First-principles data

crystal & space group & system & method & remark & result \\
\hline
reaction CH$_{3}$C(O)OOH + SiH(SiH$_{3}$)$_{2}$(OSiH$_{3}$) → CH$_{3}$COOH + Si(OH)(SiH$_{3}$)$_{2}$(OSiH$_{3}$) in aqueous solution & - & 1 mol dm⁻³ in pure water, undissociated forms, no explicit solvent & LC-ωPBE-D3(BJ)/SMD//B3LYP-D4 & checked against only a few measurements & Gibbs energy of reaction at 25 °C -435.4 kJ/mol \\
amorphous InGaZnO4 (cooled at 270 K/ps) & - & O atom (bonded to 2 In and 2 Zn; 3.88 Å from the defect) at an O vacancy holding one H (charge +1; as H on metal; the missing O was bonded to 2 In and 2 Ga; nearest metals Ga at 1.9 Å, In at 2.2 Å, Ga at 2.6 Å, In at 2.8 Å and In at 3.5 Å) & r²SCAN & not checked against measurements; a learned potential made the glass; without the cell's charged background, about 0.2 eV higher per unit of positive charge; with the core hole its sign may differ & initial-state O 1s binding-energy shift (relative to its element's mean in the defect-free film) -0.16 eV; initial-state O 1s binding-energy shift (relative to the same atom without the defect) -0.07 eV \\
alpha-quartz SiO2 & P3221 & As on Si's site next to Ge on Si's site, charge 0, spin 1/2, about C1 symmetry, nucleus: O with 1 Ge at 1.75 Å and 1 As at 1.86 Å, 1.86 Å from the atom with the most spin & r2SCAN on HSE06 geometries & this charge is never the stable one; in a test radical the isotropic part was over 25% off the all-electron value & isotropic ¹⁷O hyperfine coupling a -103 MHz; axial ¹⁷O hyperfine coupling b (A∥ = a + 2b) -50.5 MHz \\
amorphous HfO$_{2}$ film surface with an areal OH density of 6.7/nm² & - & reaction O-H* + HfCp2Cl2 → O-Hf(C5H5)2Cl* + HCl (HfCp2Cl2 = dichlorobis(cyclopentadienyl)hafnium) at a full inhibitor layer of acetic acid (bound by AcOH + OH* → C2H3O2* + H2O; 6.7 per nm²), less one molecule per cell,, simulation cell cross-section 1.19 nm² & HSE06-D3(BJ)//r2SCAN+rVV10 & not checked against measurements; a lower path may exist; a surface atom is drawn up, over an unknown barrier; an unconfirmed saddle; one patch of a glass that a learned potential made & transition-state energy (relative to the separated reactants) 1.42 eV; activation barrier (from the adsorbed state) 2.24 eV; shift of the transition-state energy by the inhibitor (inhibited less uninhibited surface, each at its best site) 2.22 eV \\
C (carbon) & Fd$\bar{3}$m & Mo substitutional (Mo$_\text{C}$), neutral charge state, spin moment 2 μ$_{B}$, defect density 1×10²⁰ cm⁻³ & PBEsol (partly with r2SCAN force constants) + T-matrix and Boltzmann transport & the same calculation in r2SCAN missed its lab check; leaves out scattering by the defect's spin or reorientation; from a small supercell, whose images affect the defect strongly & lattice thermal conductivity at 200 K 644 W/(m K); lattice thermal conductivity at 400 K 435 W/(m K); lattice thermal conductivity at 600 K 389 W/(m K) \\
MoOCl$_{4}$(a) → MoCl$_{4}$(a) + O(a) on the Mo(110) surface with a preadsorbed silicon density of 10.7 atoms/nm² & - & cell cross-section 1.12 nm^2 & harmonic transition-state theory on rev-vdW-DF2 & this method missed its lab check on clean surfaces' barriers; may be too fast, as any rise to the separated fragments isn't counted & log10 of the reaction probability per collision from the gas (300 °C) 0.0 \\
bare Si(100), with buckled dimers (p(2×2)) & - & reaction SiMe3Cl → SiMe3* + Cl* (dissociative adsorption), periodic surface cell, 1.18 nm² & r2SCAN+rVV10 & - & Si-Si distance at the transition state (a bond that the reaction forms) 2.97 Å; Cl-Si distance at the transition state (a bond that the reaction forms) 2.23 Å; Si-Cl distance at the transition state (a bond that the reaction breaks) 2.41 Å; lower bound on the transition state's imaginary frequency 102 cm-1 \\
GaN(0001), with OH on three in four of the top Ga atoms and H2O on the rest, after replacing 2.9 OH per nm² by Br & - & 1.05 nm² cell & r2SCAN+rVV10 & a rebuilt layer, which a real surface needn't reach; the polar slab has an unscreened field; the starting surface has a lower form & shift of the vacuum level from the unmodified surface (against the potential deep in the slab) 0.47 eV \\